DFT results

In2AgAu6 in P4_2/mnm
functional: DFT (PBEsol)
N(E) within ~0.4 eV of EF: 0.260 states/eV per atom

MoNbS3Se in Cm, atomically thin sheet, 1 layer
functional: TM
net magnetic moment μ: 0.00 μB/atom

Al2Mo3Nb3C4 in P3m1, neutral missing Mo atom (site 1 of 3), 48-atom cell
functional: hybrid DFT (HSE06)
N(E) within ~0.4 eV of EF: 0.337 states/eV per atom

Mg6Te5Se in C2/m
functional: PET-OMat-S (machine-learned potential)
vt (polycrystal): 2.647 km s⁻¹
θD from the mean sound velocity: 295.7 K

ordered CdSe0.625Te0.375 in Pm, substitutional Sb impurity at the Se site (site 1 of 5), 1 in 10
functional: hybrid DFT (HSE06)
computed widest gap in the density of states around EF: 0.833 eV
computed energy gap between occupied and unoccupied states: 0.000 eV

Ti3Si5C8 in Pm, substitutional N impurity at the C site (site 3 of 8), 1 in 16
functional: DFT (r2SCAN)
substitutional energy: -2.04 eV

WSi2C3 in I-4m2, (100)-oriented surface, 4.7 Å film
functional: DFT (PBEsol)
γ_surf: 2.03 J m⁻²

SrBaGe3 in Cmcm, (001)-oriented surface, 4.2 Å film
functional: r2SCAN+SOC
remark: doubtful: it includes the strain energy of another functional's geometry
γ_surf: 0.59 J m⁻²

SrSnS2 in P21/m, (010) surface, 6.2 Å film
functional: DFT (r2SCAN)
remark: doubtful: it includes the strain energy of another functional's geometry
γ_surf: 0.67 J m⁻²

In4N3P in P3m1, substitutional Sn impurity at the In site (site 2 of 4), 1 in 16
functional: r2SCAN+SOC
N(E) within ~0.4 eV of EF: 0.084 states/eV per atom

CrSi2 in Fddd, (010)-oriented surface, 9.5 Å film
functional: SCAN+rVV10
remark: doubtful
largest local magnetic moment (spin contribution): 1.993 Bohr magnetons

K3Cs3H4F2 in C2
functional: DFT (r2SCAN)
remark: doubtful
hole effective mass mh* harmonically averaged over directions: 1.393 m_e